r2SCAN+rVV10 run on vanadium sulfide (V₃S₂) [#139], at p = 3 GPa finished: mean atomic volume = 14 Å³ per atom